DFT results

F-covered Si(100)-p(2×1) with all dimers doubly occupied (one F per dimer Si), I atom (in H2ISi; bonded to Si) of reacted SiH2I2 (split into FH2ISi (with F from the slab, with no bond to the surface) and I (on Si)), surface coverage 0.85 nm⁻² / PBEsol ΔSCF on r2SCAN+rVV10 geometries (remark: not checked against measurements; other products may be lower) / I 3d5/2 XPS chemical shift referenced to the I atom bonded to Si in the free SiH2I2 molecule: -0.66 eV